First-principles data

| Compound | Method | Remark | Result |
|---|---|---|---|
| a single Ru adatom on two layers of pseudomorphic Pd on Ru(0001) | transition-state theory on PBEsol with r²SCAN+rVV10's prefactor | not checked against measurements; the added element's arrangement is assumed | k_hop per path along the easiest direction (T = 25 °C) 5.1e+10 s⁻¹; k_hop per path along the easiest direction (T = 100 °C) 1.1e+11 s⁻¹ |
| single magnesium adatom on a bare MgO(100) surface | transition-state theory on rev-vdW-DF2 with r²SCAN+rVV10's prefactor | the same calculation in r2SCAN+rVV10 missed its lab check on barriers | k_hop per path along the easiest direction (T = 25 °C) 4.2e+10 s⁻¹; k_hop per path along the easiest direction (T = 100 °C) 1.5e+11 s⁻¹; k_hop per path along the easiest direction (T = 250 °C) 6.5e+11 s⁻¹ |
| single gold adatom on bare TiN(111) ending in Ti | transition-state theory on rev-vdW-DF2 | the same calculation in r2SCAN+rVV10 missed its lab check on barriers; the program warned about an electronic state; only a scale, as the barrier is under 3 kT | k_hop per path along the easiest direction (T = 400 °C) 9.1e+10 s⁻¹ |
| isolated Pt adatom on Pt(111) biaxially compressed by 3% | transition-state theory on PBEsol with r²SCAN+rVV10's prefactor | not checked against measurements | k_hop per path along the easiest direction (T = 25 °C) 6.5e+07 s⁻¹; k_hop per path along the easiest direction (T = 100 °C) 5.2e+08 s⁻¹; k_hop per path along the easiest direction (T = 250 °C) 5.5e+09 s⁻¹; k_hop per path along the easiest direction (T = 400 °C) 2.1e+10 s⁻¹ |